Computed values

compound, space group, case, theory, remark, result
Sr2Pt3LiAs4, P-4m2, -, PBEsol, -, density of states within about 0.2 eV of the Fermi level 0.349 states/eV per atom
Ni2Rh4Ti2B, I4/mmm, -, HSE06, -, density of states within about 0.2 eV of the Fermi level 0.485 states/eV per atom
ZnIrCa2C, P4/mmm, under 15 GPa pressure, LDA, -, density of states within about 0.2 eV of the Fermi level 0.436 states/eV per atom
Pb2BeZnSe4, Pmmm, -, HSE06, -, density of states within about 0.2 eV of the Fermi level 0.168 states/eV per atom
PbHgAg2S2Te2, C2, -, PBEsol, -, density of states within about 0.2 eV of the Fermi level 0.252 states/eV per atom
MgIrLi2, I4/mmm, -, LDA, doubtful, density of states within about 0.2 eV of the Fermi level 0.432 states/eV per atom; mean Fermi velocity 4.936 10⁵ m/s
AlZnHf2, Pmmm, -, HISS+SOC, -, density of states within about 0.2 eV of the Fermi level 0.590 states/eV per atom; mean Fermi velocity 3.665 10⁵ m/s
ordered Mg0.25Cd0.25Hg0.5Te, P4mm, -, HSE06, -, density of states within about 0.2 eV of the Fermi level 0.377 states/eV per atom
Ag6Au2Ti, P-1, at the lattice parameters of MnAu2Ag6, HSE06, -, density of states within about 0.2 eV of the Fermi level 0.364 states/eV per atom
AlAgSe2, I4/mcm, at the lattice parameters of NaAlSe2, PBEsol+D3(BJ), -, density of states within about 0.2 eV of the Fermi level 0.049 states/eV per atom
ReUB3, P63/mmc, uniaxial strain ε = +1.6% along [11-20], rMS-RPBEl, -, "density of states within about 0.2 eV of the Fermi level 0.712 states/eV per atom; energy relative to the unstrained cell 4.681 meV/atom; uniaxial stress, positive in tension 8.168 GPa"
InGeTe2, P4/mmm, -, SCAN, -, density of states within about 0.2 eV of the Fermi level 0.490 states/eV per atom; mean Fermi velocity 5.688 10⁵ m/s
Mg2CoAl, P63/mmc, -, TPSS, -, density of states within about 0.2 eV of the Fermi level 0.761 states/eV per atom
NiBaBr6, R-3m, -, LAK, -, density of states within about 0.2 eV of the Fermi level 0.216 states/eV per atom
RuZr6O, P-1, -, r2SCAN, -, density of states within about 0.2 eV of the Fermi level 0.532 states/eV per atom
RhLaSi2, Cmcm, -, vdW-DF2, -, density of states within about 0.2 eV of the Fermi level 0.553 states/eV per atom
Ag4Pd2Ti, C2/m, under 20 GPa pressure, r2SCAN, -, density of states within about 0.2 eV of the Fermi level 0.421 states/eV per atom
RuTiHf2, P4/mmm, (001) in-plane biaxial strain of -0.75%, TPSS, -, "density of states within about 0.2 eV of the Fermi level 1.239 states/eV per atom; mean Fermi velocity 2.989 10⁵ m/s; energy relative to the unstrained cell 1.716 meV/atom; mean in-plane stress, positive in tension -1.704 GPa"
RhFeLa2Ge4, Amm2, -, vdW-DF2, "doubtful: the average over energy may be far from the value at the Fermi level itself, and can even change the other way", density of states within about 0.2 eV of the Fermi level 0.483 states/eV per atom
Zr3S4Te2, P3m1, under 3 GPa pressure, r2SCAN+D3(BJ), -, density of states within about 0.2 eV of the Fermi level 0.225 states/eV per atom
MoC, F-43m, -, MS2, -, density of states within about 0.2 eV of the Fermi level 0.613 states/eV per atom; mean Fermi velocity 3.674 10⁵ m/s; energy relative to the WC type structure 698.8 meV/atom
Ga3Cu2Fe, P4/mmm, -, r2SCAN, -, density of states within about 0.2 eV of the Fermi level 0.193 states/eV per atom; shear modulus (Hill average) 59.47 GPa; Young's modulus (Hill average) 157.0 GPa; elastic constant C11 206.3 GPa; elastic constant C12 121.8 GPa; elastic constant C13 116.2 GPa
InAuO2, P63/mmc, at the lattice parameters of AuBiO2, WC, -, density of states within about 0.2 eV of the Fermi level 0.352 states/eV per atom
Ti3S2Te4, P3m1, -, r2SCAN+rVV10, -, density of states within about 0.2 eV of the Fermi level 0.405 states/eV per atom